First-principles data

Formula, Symmetry, System, Functional, Remark, Result
tetragonal ordered Cd0.2Zn0.8S0.8Se0.2, "I-4m2, No. 119", "(100) surface, film thickness 5.8 Å", HISS, -, valence band maximum below the vacuum level 6.7 eV
LiNbO3-type ZnTiO3, R3c, "Cr substituting for Ti, 1 in 8", HSE06, -, substitution energy E_sub 4.4 eV
WVS2Se2, Pm, "neutral S interstitial, 24-atom cell", PBEsol, -, electronic density of states near the Fermi level (within about 0.4 eV) 0.416 states/eV per atom; spin polarization ratio near the Fermi energy -3.53 %; total spin moment per cell 0.932 μB; maximum spin magnetic moment on a single atom 0.345 μB
Ag2CdP2S6, -, "neutral antisite P on the Ag sublattice in a sheet, periodic cell with 33 atoms", HSE06, -, height difference Δz between the highest and lowest atoms 3.632 Å; mean outward displacement of first-shell atoms from the defect site 0.043 Å; largest atomic shift in the host crystal 0.733 Å
chalcopyrite AgAlSe2, -, "O-for-Se substitution, 1-in-16 replacement", MACE-MPA-0 (machine-learned potential), -, substitution energy E_sub -2.4 eV
Sc6Al2PO11, P1, close pair, r2SCAN, -, pair interaction energy E_int (negative values indicate attraction) -3.572 eV
orthorhombic TiMo5IrAg, "Pmm2, No. 25", -, HSE06, -, electronic density of states near the Fermi level (within about 0.4 eV) 0.740 states/eV per atom
hexagonal Zr6CoSn2, "P-62m, No. 189", "Sc-for-Zr substitution (13-fold site), 1-in-18 replacement", r2SCAN+SOC, -, electronic density of states near the Fermi level (within about 0.4 eV) 0.969 states/eV per atom
orthorhombic InB4P5, "Imm2, No. 44", "Al-for-In substitution, 1-in-5 replacement", r2SCAN, -, substitution energy E_sub -1.6 eV
Sr2Na4Se3S, Cm, -, PBEsol, -, heat of formation -1.4 eV per atom
MnP-type WP, -, "(010) surface, film thickness 4.8 Å", r2SCAN+SOC, doubtful: it includes the strain energy of another functional's geometry, surface energy σ 2.1 J m⁻²
Ta2Se8ICl, P1, -, LDA, -, electronic density of states near the Fermi level (within about 0.4 eV) 0.479 states/eV per atom
Sc4RhPd2In, R-3m, "neutral Pd-on-In antisite, 32-atom cell", r2SCAN, -, electronic density of states near the Fermi level (within about 0.4 eV) 0.592 states/eV per atom
orthorhombic Ru5PdGa6, "Immm, No. 71", -, PBEsol, -, heat of formation -0.4 eV per atom
orthorhombic AlB2PAs2, "Imm2, No. 44", "S-for-As substitution, 1-in-18 replacement", AM05, doubtful: it includes the strain energy of another functional's geometry, substitution energy E_sub 0.8 eV
CaIr2O6, P-31m, "(10-11) surface, 13.2 Å film", r2SCAN, doubtful, electron affinity (EA) 5.3 eV